Calculated properties

Calculations on Y2NCl3 (space group Pbcn) with r2SCAN yield an RMS atomic displacement (Cl, a axis, 298 K) of 0.140 Å, a root mean square displacement (RMSD) of Cl along the crystallographic b axis at 298 K of 0.122 Å and a u<sub>rms</sub>,∥c(Cl, 298 K) of 0.115 Å.
With r2SCAN, we obtain for the lithium strontium ruthenium oxide LiSr<sub>3</sub>RuO<sub>6</sub> (space group R-3c, no. 167) a u<sub>rms</sub>,∥c(Li, 298 K) of 0.135 Å, an rms displacement of Li perpendicular to c at 298 K of 0.160 Å, a u<sub>rms</sub>,∥c(Sr, 298 K) of 0.077 Å, an rms displacement of Sr perpendicular to c at 298 K of 0.076 Å, a u<sub>rms</sub>,∥c(Ru, 298 K) of 0.061 Å and an rms displacement of Ru perpendicular to c at 298 K of 0.059 Å.
Calculations on Mg2TeS (space group I-42d) with r²SCAN+rVV10 yield a u<sub>rms</sub>,∥c(Mg, 298 K) of 0.125 Å, an rms displacement of Mg perpendicular to c at 298 K of 0.125 Å, a u<sub>rms</sub>,∥c(Te, 298 K) of 0.121 Å, an rms displacement of Te perpendicular to c at 298 K of 0.118 Å, a u<sub>rms</sub>,∥c(S, 298 K) of 0.110 Å and an rms displacement of S perpendicular to c at 298 K of 0.114 Å.
Calculations on YBS3 (space group P21/c) with r2SCAN yield an RMS atomic displacement (Y, a axis, 298 K) of 0.098 Å, a root mean square displacement (RMSD) of Y along the crystallographic b axis at 298 K of 0.090 Å, a u<sub>rms</sub>,∥c(Y, 298 K) of 0.092 Å, an RMS atomic displacement (B, a axis, 298 K) of 0.095 Å, a root mean square displacement (RMSD) of B along the crystallographic b axis at 298 K of 0.092 Å and a u<sub>rms</sub>,∥c(B, 298 K) of 0.094 Å.
Calculations on ordered Rb<sub>0.5</sub>Na<sub>3.5</sub>CoO<sub>3</sub> (space group C2/m, no. 12) with r²SCAN+U yield an RMS atomic displacement (Rb, a axis, 298 K) of 0.174 Å, a root mean square displacement (RMSD) of Rb along the crystallographic b axis at 298 K of 0.179 Å, a u<sub>rms</sub>,∥c(Rb, 298 K) of 0.176 Å, an RMS atomic displacement (Na, a axis, 298 K) of 0.127 Å, a root mean square displacement (RMSD) of Na along the crystallographic b axis at 298 K of 0.120 Å and a u<sub>rms</sub>,∥c(Na, 298 K) of 0.123 Å.
With r2SCAN, we obtain for calcium orthotellurate (Ca<sub>3</sub>TeO<sub>6</sub>) (space group R-3, no. 148) a u<sub>rms</sub>,∥c(Ca, 298 K) of 0.100 Å, an rms displacement of Ca perpendicular to c at 298 K of 0.081 Å, a u<sub>rms</sub>,∥c(Te, 298 K) of 0.061 Å, an rms displacement of Te perpendicular to c at 298 K of 0.056 Å, a u<sub>rms</sub>,∥c(O, 298 K) of 0.106 Å and an rms displacement of O perpendicular to c at 298 K of 0.092 Å.
Calculations on Mg5TeSe4 (space group I-4m2) with r²SCAN+rVV10 yield a u<sub>rms</sub>,∥c(Mg, 298 K) of 0.127 Å, an rms displacement of Mg perpendicular to c at 298 K of 0.125 Å, a u<sub>rms</sub>,∥c(Te, 298 K) of 0.120 Å, an rms displacement of Te perpendicular to c at 298 K of 0.123 Å, a u<sub>rms</sub>,∥c(Se, 298 K) of 0.118 Å and an rms displacement of Se perpendicular to c at 298 K of 0.113 Å.
With r²SCAN+U, we obtain for the strontium chromium tantalum oxide Sr<sub>4</sub>CrTaO<sub>8</sub> (space group Cmmm, no. 65) an RMS atomic displacement (Ta, a axis, 298 K) of 0.049 Å, a root mean square displacement (RMSD) of Ta along the crystallographic b axis at 298 K of 0.061 Å, a u<sub>rms</sub>,∥c(Ta, 298 K) of 0.049 Å, an RMS atomic displacement (O, a axis, 298 K) of 0.092 Å, a root mean square displacement (RMSD) of O along the crystallographic b axis at 298 K of 0.084 Å and a u<sub>rms</sub>,∥c(O, 298 K) of 0.091 Å.
Calculations on the strontium lutetium oxide Sr<sub>3</sub>Lu<sub>4</sub>O<sub>9</sub> (space group R3, no. 146) with r2SCAN yield a u<sub>rms</sub>,∥c(Sr, 298 K) of 0.098 Å, an rms displacement of Sr perpendicular to c at 298 K of 0.085 Å, a u<sub>rms</sub>,∥c(Lu, 298 K) of 0.064 Å, an rms displacement of Lu perpendicular to c at 298 K of 0.066 Å, a u<sub>rms</sub>,∥c(O, 298 K) of 0.090 Å and an rms displacement of O perpendicular to c at 298 K of 0.091 Å.
With r2SCAN, we obtain for the barium copper scandium oxide Ba<sub>4</sub>Cu<sub>2</sub>Sc<sub>2</sub>O<sub>9</sub> (space group Fmmm, no. 69) an RMS atomic displacement (Ba, a axis, 298 K) of 0.089 Å, a root mean square displacement (RMSD) of Ba along the crystallographic b axis at 298 K of 0.087 Å, a u<sub>rms</sub>,∥c(Ba, 298 K) of 0.079 Å, an RMS atomic displacement (Cu, a axis, 298 K) of 0.095 Å, a root mean square displacement (RMSD) of Cu along the crystallographic b axis at 298 K of 0.078 Å and a u<sub>rms</sub>,∥c(Cu, 298 K) of 0.068 Å.
With r2SCAN, we obtain for Cs<sub>4</sub>K<sub>2</sub>CuSi<sub>2</sub>O<sub>8</sub> (space group P4<sub>2</sub>/mnm, no. 136) a u<sub>rms</sub>,∥c(Si, 298 K) of 0.093 Å, an rms displacement of Si perpendicular to c at 298 K of 0.104 Å, a u<sub>rms</sub>,∥c(O, 298 K) of 0.125 Å and an rms displacement of O perpendicular to c at 298 K of 0.133 Å.
With r2SCAN, we obtain for Ba6Ga5O (space group R-3c) a u<sub>rms</sub>,∥c(Ba, 298 K) of 0.121 Å, an rms displacement of Ba perpendicular to c at 298 K of 0.123 Å, a u<sub>rms</sub>,∥c(Ga, 298 K) of 0.115 Å, an rms displacement of Ga perpendicular to c at 298 K of 0.125 Å, a u<sub>rms</sub>,∥c(O, 298 K) of 0.125 Å and an rms displacement of O perpendicular to c at 298 K of 0.126 Å.
Calculations on Na2Si2O5 (space group Pbcn) with r2SCAN yield an RMS atomic displacement (Na, a axis, 298 K) of 0.105 Å, a root mean square displacement (RMSD) of Na along the crystallographic b axis at 298 K of 0.111 Å, a u<sub>rms</sub>,∥c(Na, 298 K) of 0.125 Å, an RMS atomic displacement (Si, a axis, 298 K) of 0.079 Å, a root mean square displacement (RMSD) of Si along the crystallographic b axis at 298 K of 0.073 Å and a u<sub>rms</sub>,∥c(Si, 298 K) of 0.082 Å.
With r²SCAN+rVV10, we obtain for ordered BaSe<sub>0.25</sub>S<sub>0.75</sub> (space group P2/m, no. 10) an RMS atomic displacement (Ba, a axis, 298 K) of 0.101 Å, a root mean square displacement (RMSD) of Ba along the crystallographic b axis at 298 K of 0.100 Å, a u<sub>rms</sub>,∥c(Ba, 298 K) of 0.099 Å, an RMS atomic displacement (Se, a axis, 298 K) of 0.110 Å, a root mean square displacement (RMSD) of Se along the crystallographic b axis at 298 K of 0.112 Å and a u<sub>rms</sub>,∥c(Se, 298 K) of 0.094 Å.
With r2SCAN, we obtain for the strontium aluminum tungsten oxide Sr<sub>3</sub>Al<sub>2</sub>WO<sub>9</sub> (space group P-3m1, no. 164) a u<sub>rms</sub>,∥c(O, 298 K) of 0.077 Å and an rms displacement of O perpendicular to c at 298 K of 0.076 Å.
With r2SCAN, we obtain for CaCl2-type platinum dioxide an RMS atomic displacement (Pt, a axis, 298 K) of 0.046 Å, a root mean square displacement (RMSD) of Pt along the crystallographic b axis at 298 K of 0.046 Å, a u<sub>rms</sub>,∥c(Pt, 298 K) of 0.042 Å, an RMS atomic displacement (O, a axis, 298 K) of 0.069 Å, a root mean square displacement (RMSD) of O along the crystallographic b axis at 298 K of 0.069 Å and a u<sub>rms</sub>,∥c(O, 298 K) of 0.057 Å.